| formula | space group | case | functional | remark | result |
|---|---|---|---|---|---|
| surface reaction SiHCl₃_ad → SiCl₃_ad + H_ad on Si-precovered, Si-terminated C54-TiSi₂(111) (8.8 Si_ad nm⁻²) | - | 1.36 nm² cell | harmonic transition-state theory on RPBE//rev-vdW-DF2 | the reactant is unbound in this method, so this means little | log10 of the forward rate constant in s⁻¹ (200 °C) 0.4; log10 of the forward rate constant in s⁻¹ (300 °C) 2.4; log10 of the forward rate constant in s⁻¹ (400 °C) 3.8 |
| Ag | Fm-3m | H–vacancy complex | PBEsol on rescaled r2SCAN geometries | not checked against measurements | log10 of the vacancies per host atom needed to trap half of the H (100 °C) -2.8; log10 of the vacancies per host atom needed to trap half of the H (400 °C) -1.8; log10 of the vacancies per host atom needed to trap half of the H (800 °C) -1.3 |
| α-cristobalite SiO₂(101) with a surface F concentration of 4.9 × 10¹⁴ atoms/cm² | - | etch step (*O)2SiF2 + HF(g) → (*O)SiF3 + *OH (HF breaking the Si-O back bond; once the site has reacted with 1 HF), 1.63 nm² cell | HSE06-D3(BJ)//r2SCAN+rVV10 with a CCSD(T) cluster correction | not checked against measurements | adsorption energy before reaction (negative if bound) -0.15 eV; reaction energy (from the separated reactants to the product) -0.13 eV |
| Ti at the Σ9 (221)[1-10] symmetric tilt grain boundary in bcc Mo | - | substituting for Mo 2.7 Å from the boundary plane, one solute atom per 0.89 nm² | DFT-r2SCAN | this method missed its lab check | segregation energy from a substitutional site in bulk Mo (negative if bound) 0.08 eV |
| the reaction WBr5(g) + 9 SiH3Cl(g) → WSi2(s) + 5/2 SiBr2(g) + 9/2 SiCl2(g) + 27/2 H2(g) | - | - | ωB97M(2) with measured sublimation enthalpies and rev-vdW-DF2's formation energy of the solid | the same calculation in ωB97M-V missed its lab check | reaction enthalpy at 298 K 5.77 eV |
| vapor-phase elimination of atomic I from C₂F₃I to give C₂F₃ | - | parent molecule: trifluoroiodoethylene | B2GP-PLYP-D3(BJ)//ωB97X-D3(BJ) | not checked against measurements | bond dissociation energy at 0 K 2.88 eV |
| amorphous-phase InGaZnO₄ | - | one H2O molecule, at one cell's lowest site, centred 2.09 Å from the nearest atom of the undisturbed glass, closest contact H to O 1.45 Å | r2SCAN+rVV10 | not checked against measurements; a learned potential made the glass; for the intact gas, which may also react with the glass | solution energy (from the free gas, negative if bound) -0.83 eV; zero-point correction to the solution energy 0.10 eV |
| hydroxylated hexagonal La2O3(0001), with 10.0 OH per nm² | - | reaction O-HfCl3* + H2O → O-HfCl2(OH)* + HCl (co-reactant's ligand exchange; following O-H* + HfCl4 → O-HfCl3* + HCl; the grafted Hf is bonded to one O and two OH of the surface), 1.20 nm² cell | ωB97M-V//r2SCAN+rVV10 | not checked against measurements | adsorption energy before reaction (negative if bound) -0.89 eV; reaction energy (from the separated reactants to the separated products) 0.58 eV; reaction energy (from the separated reactants to the adsorbed products, before desorption) 0.09 eV; desorption energy of the gaseous product 0.49 eV |
| zinc-blende GaAs | F-43m | Pb on Ga's site | DFT-HSE06 | - | distance from the Pb atom to its nearest neighbour, As (charge +1) 2.63 Å; displacement of the Pb atom from the lattice site (charge +1) 0.08 Å; distance from the Pb atom to its nearest neighbour, As (charge 0) 2.69 Å; displacement of the Pb atom from the lattice site (charge 0) 0.05 Å |
| Pca2₁ Hf₀.₅Zr₀.₅O₂ with Ga on 6.25% and Ta on 6.25% of the cation sites | - | stress-free, one quasi-random Hf14Zr14Ga2Ta2O64 cell | DFT-PBEsol | not checked against measurements | lattice constant a 5.245 Å; lattice constant b 5.007 Å; lattice constant c 5.040 Å |
| Si | Fd-3m | in shear on (110) along [1-10], other stresses relaxed | DFT-r2SCAN | this method missed its lab check | ideal shear strength (first peak of the true stress) 10.5 GPa; ratio of the ideal strength to the shear modulus 0.197 |
| an isolated pair of neutral Cd and W atoms | - | lowest electronic state found, head-on collision, by centre-of-mass energy | scalar-relativistic r2SCAN | not checked against measurements | distance of closest approach (at 300 eV) 0.972 Å; distance of closest approach (at 1000 eV) 0.734 Å; distance of closest approach (at 3000 eV) 0.540 Å |
| gas-phase reaction BH2(nPr) → BH2 + nPr | - | - | a collision-limit estimate on ωB97M(2)//PBE0-D3(BJ) | not checked against measurements | log10 of an upper bound on the high-pressure rate constant in s⁻¹ (200 °C) -29.1; log10 of an upper bound on the high-pressure rate constant in s⁻¹ (300 °C) -20.7; log10 of an upper bound on the high-pressure rate constant in s⁻¹ (400 °C) -14.9 |
| intermediate in the insertion HfCl₄(g) + SiF₂(g) → Hf(SiClF₂)Cl₃(g) | - | singlet, with both the old and the new bonds | r2SCAN-D4//ωB97X-D3(BJ) | not checked against measurements | enthalpy at 298 K relative to the separated reactants -50.2 kJ/mol |
| interstitial H in amorphous In-Ga-Zn oxide (In:Ga:Zn = 4:2:3) | - | 168-atom sample no. 5 | DFT-HSE06 | a learned potential made the glass; not checked against measurements; the RPA puts such levels lower in energy; the trap may ionise in a larger cell | transition level below conduction band (+1/-1, between each charge's most stable site) -0.86 eV |
| aqueous half-reaction [MoOF3(OH)(H2O)]⁻ + H⁺ + e⁻ ⇌ [MoF3(OH)2(H2O)]⁻ | - | - | LC-ωPBE-D3(BJ)/SMD//B3LYP-D4 with no outer waters | the same calculation in ωB97M-V/SMD missed its lab check; the method's mean absolute error on like measurements is 0.44 V | standard reduction potential vs SHE -0.29 V |